cubic RhAl (Pm-3m), Rh self-interstitial by r²SCAN + transition-state theory with r²SCAN vibrations (remark: this method missed its lab check on diffusion in compounds) → log10 of the defect's own diffusion coefficient in cm²/s at 300 °C -6.8
V_Ir on IrSi(011) (MnP prototype, Si termination), unreconstructed, termination with the lowest surface energy by RPBE + transition-state theory with r²SCAN vibrations (remark: the same calculation in r2SCAN missed its lab check on pure metals' adatoms; the perfect crystal would probably distort at 0 K; a lower path may exist; the crystal distorts easily, so it may depend on the cell) → log10 of the defect's own diffusion coefficient in cm²/s at 300 °C (along [100]) -16.4